1. HfTi2O5 [Cmcm]: HSE06 hybrid DFT formation energy -3.3 eV per atom
2. TaZn [R-3m]: r2SCAN meta-GGA formation energy -0.1 eV per atom
3. ScInSb2 [P3m1]: r2SCAN+rVV10 formation energy -0.6 eV per atom
4. BaSnRuO5 [Pbam]: r2SCAN meta-GGA formation energy -1.9 eV per atom
5. Co3MoN4 [Pmn2_1]: r2SCAN meta-GGA formation energy -0.1 eV per atom
6. BaSn2AsN [P-1]: r2SCAN meta-GGA formation energy -0.5 eV per atom
7. NaCdAs [Pnma]: r2SCAN+rVV10 formation energy -0.5 eV per atom
8. As2Te3 (arsenic telluride) [R3c]: r2SCAN+D4 formation energy 0.1 eV per atom; vs experiment: As2Te3 (C2/m): formation enthalpy -9 kcal/mol, or -0.0781 eV/atom (298 K)
9. ZnHfN2 [Pna2_1]: r2SCAN meta-GGA formation energy -1.1 eV per atom
10. CsFeO2 [P6_322]: r2SCAN+U formation energy -1.7 eV per atom
11. Cd4AsSe2I [I-42m]: r2SCAN+rVV10 formation energy -0.5 eV per atom
12. InTiWN2 [P-3m1], no spin: r2SCAN meta-GGA formation energy -0.9 eV per atom
13. CsBa3PbBi [Pmc2_1]: r2SCAN+rVV10 formation energy -0.8 eV per atom
14. CrNi2Ir [I-4m2]: r2SCAN meta-GGA formation energy -0.1 eV per atom
15. Ba2Ti3V2O9 [Amm2]: r2SCAN+U formation energy -2.9 eV per atom
16. CuNi4Se5 [P2_1/m]: r2SCAN+rVV10 formation energy -0.3 eV per atom
17. BiSi2O4 [C2]: r2SCAN+rVV10 formation energy -2.6 eV per atom
18. TaCrRu2 [Fm-3m]: r2SCAN meta-GGA formation energy -0.2 eV per atom
19. MnWSiS6 [Pm]: r2SCAN+rVV10 formation energy -0.8 eV per atom
20. HoTi2Al [Cmcm]: r2SCAN meta-GGA formation energy -0.2 eV per atom
21. Fe6NiIr3 [R3m]: r2SCAN meta-GGA formation energy -0.1 eV per atom
22. GaGeO4(CO2) [Pmmn]: r2SCAN+rVV10 formation energy -1.4 eV per atom
23. Ag4ZnS3 [P21]: r2SCAN+rVV10 formation energy -0.3 eV per atom
24. Pt4Ge5 [Cmc2_1]: r2SCAN meta-GGA formation energy -0.4 eV per atom